Simulation summary

We ran PBEsol on HSE06 geometries on the (O$_{\mathrm{P}}$–Si$_{\mathrm{In}}$) defect complex in cubic indium(III) phosphide in F$\bar{4}$3m (charge +1, spin 1/2, about Cs symmetry, nucleus: Si with 1 O at 1.62 Å and 3 P at 2.30 to 2.37 Å, part of the defect, 4.22 Å from the atom with the most spin) (remark: this charge is never the stable one) and found that its atomic spin population (Voronoi partitioning) is 0.015 electrons.
When solid Pd(C11H5F6N2)(acac) (C11H5F6N2 has SMILES FC(F)(F)c1cc(C(F)(F)F)c(-c2ccccn2)[n-]1) (molecular crystal, space group P$\bar{1}$, Z = 2 in the primitive cell) is calculated with rev-vdW-DF2, the mean bond length ⟨d(Pd–O)⟩ is 1.988 Å, the mean bond length ⟨d(Pd–N)⟩ is 2.015 Å, the shortest intermolecular carbon–hydrogen contact distance is 2.56 Å, the shortest intermolecular fluorine–hydrogen contact distance is 2.44 Å, the shortest C···C contact between neighboring molecules is 3.42 Å and the shortest Pd···Pd contact between neighboring molecules is 3.53 Å.
We ran r2SCAN with semicore states on an O atom (bonded to 1 In and 2 Ga at 1.82 to 2.30 Å) in amorphous ternary oxide containing indium and gallium in a mole ratio of 1 to 2 (melt-quench model no. 3, without defects) (remark: such values missed their lab check; a learned potential made the glass) and found that its ¹⁷O QCC (C_Q) is 2.53 MHz.
We ran r2SCAN meta-GGA on an excess nitrogen atom in a-Ir$_{45}$Ta$_{55}$ (in one cell, at the highest saddle of the easiest endless path, with nearby atoms Ta 1.93, Ir 1.97, Ta 2.16, Ta 2.22 Å away) (remark: a learned potential made the glass) and found that its imaginary frequency of N with host atoms frozen, lowest of three modes is 229 cm^-1, its partial-Hessian vibrational frequency (only the N atom displaced, middle of three modes) is 379 cm^-1 and its highest of the three local vibrational mode (LVM) frequencies of N in the frozen host is 838 cm^-1.
We ran r2SCAN on HSE06 geometries on Al on Hf's site next to Nb on Hf's site in monoclinic HfO2 in P21/c (charge -1, spin 1/2, about C1 symmetry, nucleus: Hf with 7 O at 2.04 to 2.26 Å, 3.47 Å from the atom with the most spin) and found that its atomic spin population (Voronoi partitioning) is 0.005 electrons.
When the reaction NiCp(NO)* → Ni(NO)* + (Cp)* on Ni/Si-terminated NiSi(111) precovered with 1.9 (Cp) per nm² (1.54 nm² surface supercell) is calculated with harmonic transition-state theory on optB88-vdW//rev-vdW-DF2 (remark: the same calculation in rev-vdW-DF2 missed its lab check on clean surfaces' barriers; the surface itself rearranges; only an estimate, as no saddle converged; may be too fast, as any rise to the separated fragments isn't counted), the 200 °C forward rate constant, log10(k/s⁻¹) is -1.9, the 300 °C forward rate constant, log10(k/s⁻¹) is 0.6, the 400 °C forward rate constant, log10(k/s⁻¹) is 2.3 and the log10 of the probability of reaction per impinging gas molecule at 300 °C, provided the layer does not block it is 0.0.
We ran r2SCAN meta-GGA on the (F$_{\mathrm{O}}$–Ga$_{\mathrm{Mg}}$) defect complex in periclase (magnesia) (energetically preferred configuration in each charge state) (remark: not checked against measurements) and found that its defect relaxation volume for q = 0 is 12.1 Å^3, its strain derivative of the formation energy in charge state 0 under tensile biaxial strain in the (001) plane is -174 meV/% and its dE_f/dε (uniaxial stress ∥ [110], tensile ε > 0, q = 0) is -83 meV/%.
We ran optB86b-vdW on r2SCAN geometries on vacancy-assisted K migration in palladium silicide in P$\bar{6}$2m (substitutional on the Pd site, paired with V_Pd) (remark: the same calculation in r2SCAN missed its lab check) and found that its Q at fixed vacancy concentration is 0.75 eV.
When N on O's site next to Si on Y's site in cubic Y2O3 in Ia-3 (charge +3, spin 1/2, on the Y site with 6 O at a mean 2.28 Å, about C1 symmetry, nucleus: O with 4 Y at 2.22 to 2.35 Å, 3.12 Å from the atom with the most spin) is calculated with HSE06 hybrid DFT, the ¹⁷O HFC principal value A$_{ii}$ (lowest in magnitude) is -0.23 MHz, the intermediate-magnitude principal value of the ¹⁷O hyperfine tensor is -0.36 MHz, the ¹⁷O HFC principal value A$_{ii}$ (greatest in magnitude) is -4.20 MHz and the A$_{iso}$^core(¹⁷O) is 0.86 MHz.
We ran HSE06-D3(BJ)//r2SCAN+rVV10 on the reaction Pb(Me2amd)* + F* + H(Me2amd)(g) → Pb(Me2amd)2* + HF(g) (Me2amd = N,N'-dimethylacetamidinate) at a top Pb atom (originally bonded to 7 F) on β-PbF$_2$(111) slab (surface unit cell of 1.35 nm²) (remark: not checked against measurements; may include a rearrangement of the surface) and found that its reaction energy ΔE for taking up the ligand is 0.57 eV.
We ran r2SCAN on r2SCAN+rVV10 geometries on the reaction Ge-S + HBr → Ge-Br + H-S of one molecule with one Ge-S bond in GeS$_2$ with an amorphous structure (single typical site: bond length 2.27 Å, Ge under attack with 4 S neighbors, departing S with 2 Ge neighbors and a bond angle of 82°) (remark: not checked against measurements; a learned potential made the glass) and found that its relative energy ΔE of the reactant complex (free gas + empty glass = 0) is -0.03 eV.
When Ir migration by the vacancy mechanism in TaSi2 in P6222 (on Ta's site, paired with a vacancy of Ta) is calculated with RPBE on r2SCAN geometries (remark: the same calculation in r2SCAN missed its lab check; an upper bound; a lower path may be missing), the Q at fixed vacancy concentration is 5.19 eV.
When an O atom (bonded to 3 Ga; 2.48 Å from the defect) at an O vacancy (charge +2; the missing O was bonded to 3 Ga; nearest metals Ga at 1.7 Å, Ga at 2.1 Å, Ga at 2.2 Å, Ga at 2.5 Å and Ga at 3.3 Å) in amorphous In-Ga oxide (In:Ga = 1:5) is calculated with r2SCAN meta-GGA (remark: not checked against measurements; a learned potential made the glass; without the cell's charged background, about 0.2 eV higher per unit of positive charge; with the core hole its sign may differ), the initial-state oxygen 1s core-electron binding energy minus its mean value in the film without defects is -0.23 eV and the initial-state chemical shift of the O 1s XPS binding energy from the same atom's defect-free value is -0.10 eV.
When near-interface N_O in an a-Al$_2$O$_3$/a-InGaZnO$_4$ stack (at a depth of 5.2 Å in amorphous Al$_2$O$_3$ from interface 2, 3-fold coordinated by Al) is calculated with TASK (remark: one site in one model; shallow levels aren't counted; a nearby site is lower; a lower state of another sort isn't counted; includes a wider rearrangement of the stack; a more oxidized form may be more stable), the stable charge state at the VBM of amorphous InGaZnO$_4$ is 5 e and the equilibrium charge state at E$_F$ = E$_C$ in a-InGaZnO$_4$ is -1 e.
When Sb$_{\mathrm{Mg}}$ in MgZnSe$_2$ in P$\bar{4}$m2 (ordered alloy) is calculated with DD-RSH-CAM, the minimum Sb–Se interatomic distance in charge state 0 is 2.70 Å, the Sb dopant offset from the lattice site at q = 0 is 0.79 Å, the minimum Sb–Se interatomic distance in charge state -1 is 2.70 Å and the Sb dopant offset from the lattice site at q = -1 is 0.87 Å.
When the (Si$_{\mathrm{Zr}}$–Y$_{\mathrm{Zr}}$) defect complex in monoclinic zirconium oxide in P2$_1$/c (charge 0, spin 1/2, about C1 symmetry, nucleus: Zr with 7 O at 2.05 to 2.22 Å, 2.19 Å from the atom with the most spin) is calculated with PBEsol on HSE06 geometries (remark: a lower, rearranged state exists; the isotropic part lacks core polarization), the ⁹¹Zr anisotropic hyperfine coupling constant b (A∥ = a + 2b) is -0.95 MHz.
When an O atom (bonded to 2 In and 1 Ga; 2.51 Å from the defect) at an O vacancy with one H 3.6 Å away (charge -1; as H on metal; the missing O was bonded to 3 In; the metals nearest to the vacant site are Ga at 1.7 Å, In at 1.7 Å, In at 2.3 Å, In at 3.1 Å and In at 3.1 Å) in a-In–Ga–Zn–O with cation ratio In:Ga:Zn = 3:1:1 is calculated with r2SCAN meta-GGA (remark: such values missed their lab check; a learned potential made the glass; it may ionize in a larger cell; metals trap two of the electrons, and in HSE06 such forms are almost never as stable as charge +1), the ¹⁷O QCC (C_Q) is 4.51 MHz and the quadrupolar asymmetry is 0.33.
When Mn on Zn's site in ZnInGaO4 in R3m (ordered model, charge +1, 4 unpaired electrons, no free-carrier scattering, 1e20 defects/cm³, averaged over directions) is calculated with HSE06 (partly with r2SCAN force constants) + T-matrix and Boltzmann transport (remark: the same calculation in r2SCAN missed its lab check on dopants that give free carriers; leaves out scattering by the defect's spin or reorientation; the real, disordered material conducts heat much less well), the LTC at 300 K with the defect modelled solely by its mass difference ΔM is 24.5 W/mK.
When the (La$_{\mathrm{Hf}}$–H$_{\mathrm{i}}$) defect complex in HZO in Pc (polar orthorhombic phase, Hf and Zr in alternate (001) planes, charge -2, atom: Zr with 7 O at 2.01 to 2.29 Å and 1 H at 2.02 Å, 2.0 Å from the defect) is calculated with r2SCAN meta-GGA, the Zr Bader charge q (ground state) is 2.59 e and the shift in the QTAIM atomic charge of Zr from its value in the defect-free crystal is -0.08 e.
When an O atom (bonded to 2 Ga and 1 Zn at 1.80 to 1.98 Å) in amorphous ternary oxide containing gallium and zinc in a mole ratio of 2 to 1 (melt-quench model no. 6, without defects) is calculated with r2SCAN with semicore states (remark: such values missed their lab check; a learned potential made the glass), the ¹⁷O QCC (C_Q) is 5.24 MHz.
When wurtzite AlN with Ca on 8.33% of the cation sites and Hf on 8.33% of the cation sites ((0001) film at +1% biaxial strain, one quasi-random Al40Ca4Hf4N48 cell, uniform polarization reversal through the layered hexagonal structure) is calculated with GGA-PBEsol (remark: the same calculation in r2SCAN+rVV10 missed its lab check; real films switch at far lower fields), the intrinsic coercive field for forward switching, from the steepest slope of the energy path is 24.3 MV/cm and the intrinsic E$_c$ from the steepest slope of the path (backward) is 23.0 MV/cm.
When the reaction Ir(acac)(CO)2* → Ir(acac)(CO)* + CO* on Ir(211) precovered with 4.4 Al per nm² (1.82 nm² cell, acac: acetylacetonate) is calculated with harmonic transition-state theory on rev-vdW-DF2 (remark: this method missed its lab check on clean surfaces' barriers; an adsorbed state may be short-lived; only an estimate, as no saddle converged; may be too fast, as any rise to the separated fragments isn't counted), the 200 °C forward rate constant, log10(k/s⁻¹) is 2.2, the 300 °C forward rate constant, log10(k/s⁻¹) is 3.9 and the 400 °C forward rate constant, log10(k/s⁻¹) is 5.0.
When an In atom (bonded to 6 O; 2.57 Å from the defect) at interstitial H (charge -1; as a hydroxyl; nearest metals In at 2.6 Å, In at 2.6 Å, Zn at 2.8 Å, In at 2.9 Å and Zn at 3.1 Å) in amorphous In-Ga-Zn oxide (In:Ga:Zn = 2:1:2) is calculated with r2SCAN meta-GGA (remark: not checked against measurements; a learned potential made the glass; it may ionize in a larger cell; metals trap two of the electrons, and in HSE06 such forms are almost never as stable as charge +1; without the cell's charged background, about 0.2 eV higher per unit of positive charge; with the core hole its sign may differ), the initial-state indium 1s core-electron binding energy minus its mean value in the film without defects is -0.42 eV and the initial-state chemical shift of the In 1s XPS binding energy from the same atom's defect-free value is -0.06 eV.
We ran optB88-vdW//rev-vdW-DF2 on N2 adsorbed on Ru(0001) precovered with 1.3 cod per nm² (1.59 nm² cell, cod: 1,5-cyclooctadiene) (remark: the same calculation in rev-vdW-DF2 missed its lab check on clean surfaces; the clean surface's cell may differ in width) and found that its ΔE$_{ads}$ relative to the clean surface (positive = weaker adsorption) is -0.04 eV.